Calculated properties

compound & symmetry & system & functional & remark & E_surf [J m⁻²] \\
\hline
cubic Co₂₁Ge₂B₆ & Fm3̄m & (111)-oriented surface & r2SCAN & - & 2.17 \\
tetragonal Cd₃BeTe₄ & I4̄2m & (110)-oriented surface & r2SCAN & - & 0.29 \\
Ag2CdSiS4 & Pc & (110) surface & r2SCAN & - & 0.30 \\
Tl2CdSnTe4 & I-42m & (321) surface & r2SCAN & - & 0.25 \\
Zr3N4 & Pnma & (100) surface & r2SCAN & - & 1.59 \\
BeFe2O4 & Pnma & (121) surface & r2SCAN+U & - & 1.41 \\
monoclinic Cu₂InS₃ & Cc & (101)-oriented surface & r2SCAN & - & 0.55 \\
stannite CuZn₂InS₄ & - & (110)-oriented surface & r2SCAN+rVV10 & - & 0.69 \\
cubic Sc₃Ga₅O₁₂ & Ia3̄d & (100)-oriented surface & r2SCAN & - & 1.51 \\
Fe3GaGe2 & P6/mmm & (20-21) surface & r2SCAN & - & 1.58 \\
orthorhombic AgMg₂InS₄ & Pmn2₁ & (110)-oriented surface & r2SCAN+rVV10 & - & 0.58 \\
AlSb & F-43m & (110) surface & r2SCAN & - & 0.65 \\
Er3Ag2Ga9 & Immm & (130) surface & r2SCAN & - & 0.95 \\
tetragonal SrPd₂As₂ & I4/mmm & (112)-oriented surface & PBEsol & - & 0.78 \\
double perovskite Sr₂MnTeO₆ & P2₁/c & (113̄)-oriented surface & r2SCAN & - & 0.85 \\
monoclinic Hf₃Zr₂Si₄ & P2₁/c & (100)-oriented surface & r2SCAN & - & 1.82 \\
tetragonal Ca₆Al₇O₁₆F & I4̄2d & (100)-oriented surface & r2SCAN & may be polar & 1.49 \\
tetragonal Ti₂GeH & I4/mcm & (211)-oriented surface & r2SCAN & - & 1.91 \\
hexagonal Hf₅CuPb₃ & P6₃/mcm & (101̄0)-oriented surface & r2SCAN & - & 1.25 \\
rhombohedral TiW₇ & R3̄m & (101̄7)-oriented surface & r2SCAN+rVV10 & - & 4.24 \\
Cu2ZnSiS4 & Pc & (032) surface & r2SCAN+rVV10 & may be polar & 0.65 \\
orthorhombic Y₄CN & Imma & (001)-oriented surface & r2SCAN & - & 0.98 \\
cubic V₃Zn & Pm3̄n & (310)-oriented surface & PBEsol & - & 2.55 \\
tetragonal FeZn & P4/mmm & (101)-oriented surface & r2SCAN & - & 1.74 \\